{"formula": "CaAg10Al2", "sg": "Fmmm", "xc": "r²SCAN", "450 nm reflectance [%]": 72, "550 nm reflectance [%]": 78, "633 nm reflectance [%]": 80, "650 nm reflectance [%]": 80}